First-principles data

At the LDA+U level, GdGa3O6 (R3) (-2.4% uniaxial strain along [0001]) shows a highest spin moment of any atom of 6.861 Bohr magnetons. According to PBEsol+SOC, Br2 Cl1 Cr1 (P1) has a highest spin moment of any atom of 2.902 Bohr magnetons and a magnitude of the largest atomic orbital magnetic moment of 0.008 Bohr magnetons. At the LDA level, F6 Ni1 P1 Rb1 (P3) shows a highest spin moment of any atom of 1.575 Bohr magnetons. At the MS-PBEl level, Ce3GaO (Pm-3m) shows a highest spin moment of any atom of 0.565 Bohr magnetons.